First-principles data

With PBEsol, we obtain for BaIrO6Pd in No. 149 a lattice constant a of 5.231 Å, a lattice constant c of 5.656 Å, a density of 6.590 g/cm³, a mean distance to the nearest neighbour of 2.017 Å and a shortest distance between two atoms of 1.932 Å.
With TASK, we obtain for the (11-20) surface of CsTlTe in P3m1 (7.5 Å film) a calculated band gap of 2.25 eV.
With WC, we obtain for N at the O position (N(O)) (site 1 of 2) in BC2F2LiO4 in No. 63 (1/16 substitution) a net spin moment of the cell of 1 μB and a largest spin moment on one atom of 0.864 μB.
With PBEsol, we obtain for a neutral Sb antisite on the Se site (Sb(Se)) in AgCu2SbSe4 in No. 121 (supercell size: 32 atoms, reference: pure elements) a defect formation energy of 0.69 eV.
With HSE06+D3(BJ), we obtain for Bi at the Se position (Bi(Se)) (next to 3 Hf) in Hf3S4Se4Zr in No. 10 (1/8 substitution) a calculated gap between filled and empty levels of 0.000 eV.
With PBEsol, we obtain for MgRh2Zn2(100) in No. 127 (10.3 Å thick) a surface energy of 1.79 J/m2.
With HSE06, we obtain for CdCl6CsTl(11-20) in No. 149 (6.8 Å thick) a surface energy of 0.08 J/m2.
With HSE06, we obtain for PtTeY2(11-20) in No. 160 (8.3 Å thick) a density of states within about 0.2 eV of the Fermi level of 0.285 states/eV per atom.